According to PBE0-D3(BJ), the gas-phase reaction CoHI → Co + HI (remark: not checked against measurements; spin-orbit coupling is treated only roughly) has a reaction enthalpy at 298 K of 214.1 kJ/mol and a reaction entropy at 298 K and 1 bar of 98 J/(mol K). At the r²SCAN level, a Zn atom (neighbours O at 1.94, 1.99, 2.01 and 2.02 Å; nearest metal Zn at 2.92 Å; 2.48 Å from the defect) at interstitial H (charge 0; as H on metal; nearest metals Zn at 1.8 Å, Zn at 1.8 Å, Zn at 2.5 Å, Zn at 2.6 Å and Ga at 2.8 Å) in a-InGaZnO4 (low density, 5.53 g/cc) (remark: a learned potential made the glass; the structure isn't a minimum in HSE06; this form is never the stable one in HSE06) shows a net s spin on the atom (in its PAW sphere) of -0.002 electrons, a net p spin on the atom (in its PAW sphere) of -0.002 electrons and a net d spin on the atom (in its PAW sphere) of 0.004 electrons. According to HSE06 on r²SCAN geometries, a Zn atom (bonded to 4 O; 3.87 Å from the defect) at interstitial H (charge -1; as a hydroxyl; nearest metals Zn at 2.4 Å, In at 2.4 Å, In at 2.8 Å, Zn at 3.0 Å and In at 3.0 Å) in amorphous In-Zn-O with In:Zn = 1:2 (remark: such values missed their lab check; a learned potential made the glass; it may ionize in a larger cell; metals trap two of the electrons, and in HSE06 such forms are almost never as stable as charge +1) has a quadrupole coupling C_Q of ⁶⁷Zn of 14.3 MHz. According to RPBE on r²SCAN geometries, Co migration by the interstitial mechanism in Nb (Im-3m) (remark: not checked against measurements; activation energies built on it missed their lab check) has a migration barrier (in all three dimensions) of 0.05 eV. At the GGA-PBEsol level, the band of the bend of OH bonded to two Hf (the 3rd highest in wavenumber of 5 such; one mode per cell) at the reacting site after the step O-H* + HfCl4 → O-HfCl3* + HCl on hydroxylated m-HfO2(-111) surface (OH coverage: 2.3 nm⁻² terminal, 2.3 nm⁻² bridging) (slab model with a cell area of 1.3 nm²) (remark: such values missed their lab check in r2SCAN+rVV10; the product may have lower forms) shows a harmonic wavenumber of 733 cm-1. According to r²SCAN, Re on In's site in bixbyite In2O3 (Ia-3) (in its lowest form at each charge) (remark: the supercell may bias an open shell's anisotropy; not checked against measurements) has a lowest principal value of the elastic dipole (positive if it expands the crystal) (charge +2, Fermi level at the valence band top) of -3.2 eV, a middle principal value of the elastic dipole (positive if it expands the crystal) (charge +2, Fermi level at the valence band top) of -2.7 eV and a highest principal value of the elastic dipole (positive if it expands the crystal) (charge +2, Fermi level at the valence band top) of -2.4 eV. According to ωB97M-V/C-PCM//B3LYP-D4, the aqueous-phase reaction of OH⁻ with SiH2(OH)-Si(SiH3)3 (Si cluster model) that breaks the Si-Si bond (associative pathway, 3 additional explicit waters, etchant concentration 1 mol/L) (remark: this method missed its lab check; in ωB97M-V/SMD it lies below a neighboring minimum, so is no barrier from that side) has a Gibbs energy of the second transition state relative to the separated reactants (Si-Si breaks, 25 °C) of -7.6 kJ/mol. According to scalar-relativistic r²SCAN, the isolated neutral Sr–Nb diatomic system (lowest state found, head-on (180° c.m. scattering), c.m. energies) (remark: not checked against measurements) has a distance of closest approach (at 1 eV) of 2.129 Å, a distance of closest approach (at 3 eV) of 1.959 Å, a distance of closest approach (at 10 eV) of 1.707 Å, a distance of closest approach (at 30 eV) of 1.454 Å, a distance of closest approach (at 100 eV) of 1.165 Å and a distance of closest approach (at 300 eV) of 0.909 Å. According to HSE, an O vacancy with added 2 H near the interface of amorphous HfO2 on amorphous InGaZn4O7 (1.8 Å into the amorphous InGaZn4O7 from interface 1) (remark: one site in one model; one charge is only metastable; the glass itself may hold the carrier; this method missed its lab check) has a transition level above valence band of amorphous InGaZn4O7 (+1/0) of 2.60 eV. According to scalar-relativistic Hartree-Fock, the isolated neutral P–Mn diatomic system (lowest electronic state found, relative to the separated-atom limit) (remark: not checked against measurements) has an interaction energy (0.5 Å apart) of 782.0 eV, an interaction energy (0.6 Å apart) of 460.4 eV, an interaction energy (0.7 Å apart) of 283.9 eV, an interaction energy (0.8 Å apart) of 172.9 eV, an interaction energy (0.9 Å apart) of 105.9 eV and an interaction energy (1 Å apart) of 67.36 eV. According to r²SCAN+rVV10, the reaction Si-N + NH3 → Si-NH2 + H-N of one molecule with one Si-N bond in glassy Si4O5N2 (one representative bond, length 1.76 Å, reacting Si center with 3 O and 1 N neighbors, departing N with 3 Si at 111° and 119° relative to the bond) (remark: this method missed its lab check on reaction energies; a learned potential made the glass) has a reaction energy (from the free gas and the empty glass, negative if favourable) of 1.56 eV. At the r²SCAN+rVV10 level, a single Nb adatom on a MoS2 monolayer shows a distance to the nearest S atom (at the easiest hop's saddle) of 2.39 Å, a height above the clean surface's outermost atom (at the easiest hop's saddle) of 1.73 Å, a Bader charge (at the easiest hop's saddle) of 0.84 e and a magnitude of its Hirshfeld spin moment (at the easiest hop's saddle) of 3.34 μB. At the rev-vdW-DF2 level, the surface reaction CH3C(N)NC(CH2)O(ads) + O(ads) → CH3C(N)NC(CH)O(ads) + OH(ads) on Cu(111) shows a C-H distance in the transition state (breaking bond) of 1.42 Å, a H-O distance in the transition state (forming bond) of 1.28 Å, a magnitude of the transition state's imaginary frequency (rigid slab) of 1484 cm-1, a net Bader charge on the adsorbate in the transition state of -2.04 e and a zero-point correction to the forward barrier of -0.16 eV. At the r²SCAN+rVV10 level, a threefold-coordinated As with a dangling bond (bonded to three Ga) near the HfO2/GaAs(110) interface (1.2 Å into the GaAs from interface 2, the lower (110) face of GaAs against HfO2, total charge 0, reaction: As• + H2 → As-H + H) (remark: one path at one site in one model; the released atom ends up bonded, not free; not checked against measurements) shows an energy of the initial state relative to the neutral dangling bond alone and H2 in the gas of 0.28 eV, an energy of the transition state relative to the neutral dangling bond alone and H2 in the gas of 1.03 eV, an energy of the final state relative to the neutral dangling bond alone and H2 in the gas of 0.26 eV and a reaction energy from separated reactants to separated products of 1.64 eV. According to HSE, a Si vacancy adjacent to a F-for-O substitution in sinoite (disilicon dinitride oxide) (charge -2, spin 1/2, about C1 symmetry, nucleus: F with 1 Si at 1.58 Å, part of the defect, 3.0 Å from the atom with the most spin) (remark: in a test radical the isotropic part was over 25% off the all-electron value) has an isotropic ¹⁹F hyperfine coupling a of -7.13 MHz and an axial ¹⁹F hyperfine coupling b (A∥ = a + 2b) of 3.64 MHz. According to r²SCAN+rVV10 + harmonic transition-state theory on rescaled rev-vdW-DF2 geometries and vibrations, inward diffusion of F at the Al/Sc-terminated Al3Sc(111) surface (1.1 F atoms/nm², from its most stable site on the surface to that up to 2.15 Å deep) (remark: not checked against measurements) has a log10 of the rate constant in s⁻¹ (200 °C) of -10.2, a log10 of the rate constant in s⁻¹ (300 °C) of -6.2 and a log10 of the rate constant in s⁻¹ (400 °C) of -3.4. At the rev-vdW-DF2//r²SCAN+rVV10 level, the reaction O-AlMe(OiPr)* + O3 → O-Al(OiPr)(OOOMe)* (oxidant's insertion; following O-H* + AlMe2(OiPr) → O-AlMe(OiPr)* + CH4; the grafted Al is bonded to one O and one OH of the surface) on hydroxylated α-Al2O3(0001), with 15.3 bridging OH per nm² (1.37 nm² cell) (remark: not checked against measurements) shows a reaction energy (from the separated reactants to the product) of -3.28 eV and a reaction energy (from the separated reactants to the product, at the best site found) of -3.39 eV. At the optB88-vdW//r²SCAN+rVV10 level, HfCl4 adsorbed on a full inhibitor layer of 3-hexyne (bound by hexyne → C6H9* + ½ H2; 3.3 per nm²), less one molecule per cell, on clean molybdenum (110) surface (1.54 nm² periodic slab model) (remark: not checked against measurements; it binds more strongly between the inhibitors) shows a molecular adsorption energy (negative if bound) of -0.65 eV. According to r²SCAN-D4//ωB97X-D3(BJ), gaseous Mo(NMe2)3 (name: tris(dimethylamido)molybdenum) (remark: not checked against measurements) has a vertical electron affinity of 0.08 eV, an adiabatic electron affinity of 0.20 eV and an anion vertical detachment energy of 0.17 eV. According to r²SCAN+rVV10, polar orthorhombic (Pca21) ZrO2 with Zn on 3.12% of the cation sites and compensating vacancies on 1.56% of the O sites ((111) film at -2% biaxial strain, one quasi-random Zr31ZnO63 cell, single domain, axis 1 the long one and 3 along the polarization as counted from fluorite) has a clamped-ion piezoelectric constant e33 of 0.62 C/m², an internal-strain part of the piezoelectric constant e33 of -2.82 C/m² and a clamped-ion elastic constant C33 of 433 GPa. At the HISS level, Mo at an interstitial site in 4H-silicon carbide (P6_3mc) (total spin moment of 3 μB in the +3 charge state and 2 μB in the +2 charge state) (remark: the spin is unsure; such values missed their lab check) shows a vertical emission energy if radiative (electron capture at charge +3) of 2.69 eV, a vertical photoionization energy (electron release from charge +2) of 3.44 eV, a vertical emission energy if radiative (hole capture at charge +2) of 0.24 eV and a vertical photoionization energy (hole release from charge +3) of 0.99 eV. At the optB88-vdW//rev-vdW-DF2 level, the NO(a) → N(a) + O(a) dissociation step on the Al/Ni-terminated NiAl(110) facet (remark: the same calculation in rev-vdW-DF2 missed its lab check) shows an activation barrier from the adsorbed reactant of 0.19 eV. At the RPBE level, [1-100](22-45) STGB of hcp Ru (remark: the same calculation in r2SCAN missed its lab check) shows a grain boundary energy of 1.822 J/m². According to CCSD(T)//PBE0-D3(BJ), the gas-phase reaction Ti(MeCp)(OEt)3 → Ti(MeCp)(OEt)2 + OEt (remark: not checked against measurements) has a bond dissociation enthalpy at 298 K of 375.3 kJ/mol. At the RPBE//rev-vdW-DF2 level, the reaction NBN* → BN* + N* on Rh(111) (remark: not checked against measurements) shows a reaction energy (each species adsorbed separately) of -0.28 eV. At the RPBE//rev-vdW-DF2 level, H loss from cyclo[CCH(O)CHCH2CHCH]* to the surface, giving cyclo[CCH(O)CHCHCHCH]* + H*, on Ir(211) shows an activation barrier from the adsorbed reactant of 0.65 eV. According to HSE, a Pt-for-Cu substitution in Cu2O (copper(I) oxide) (Pn-3m) (remark: spin-orbit coupling matters here, and is left out; less sure for a partly filled d or f shell) has a transition level above valence band (0/-1) of 1.16 eV and a transition level below conduction band (0/-1) of 0.87 eV. According to optB88-vdW//rev-vdW-DF2, Al(CH3) adsorbed on the Al/Co-terminated CoAl(110) surface (remark: the same calculation in rev-vdW-DF2 missed its lab check) has a formation energy (against Al(s), CH4(g) and H2(g)) of -1.01 eV. According to r²SCAN-D4//rev-vdW-DF2, the sublimation 1/2 In2(dmap)2(Me)4(s) → InC7H18NO(g) (P21/c molecular crystal, primitive cell of 4 formula units, disorder represented by an ordered model) (remark: the same calculation in rev-vdW-DF2 missed its lab check on differences between like compounds) has a static sublimation energy (no vibrations) of 132.9 kJ/mol and a sublimation enthalpy at 298 K (estimated as the static energy minus 2RT) of 127.9 kJ/mol. According to r²SCAN, Nb3Be2 (P4/mbm) (r2SCAN structure) has a ballistic conductance per area (across the (001) plane) of 0.896 ×10¹⁵ S/m², a ballistic conductance per area (across the (100) plane) of 0.746 ×10¹⁵ S/m², a ballistic conductance per area (across the (110) plane) of 0.691 ×10¹⁵ S/m², a ballistic conductance per area (across the (101) plane) of 0.882 ×10¹⁵ S/m² and a ballistic conductance per area (across the (111) plane) of 0.860 ×10¹⁵ S/m². At the PBE0-D3(BJ)//ωB97X-D3(BJ) level, the gas-phase dissociative ionization e⁻ + Ir(C5Me5)(C2H4)2 → Ir(C5Me5)(C2H4)⁺ + C2H4 + 2 e⁻ (remark: not checked against measurements) shows a thermochemical threshold energy at 0 K of 8.23 eV. According to optB88-vdW//rev-vdW-DF2, the step Si3H8* + Br* → SiH3SiH2SiH2* + HBr* on the Si-terminated (112) facet of the tetragonal phase of MoSi2 (remark: the same calculation in rev-vdW-DF2 missed its lab check) has an activation barrier from the separately adsorbed reactants of 1.36 eV.